* CeRhAs (cerium rhodium arsenide) [Pnma, orthorhombic]: HSE06 net magnetic moment μ 0.01 Bohr magnetons per atom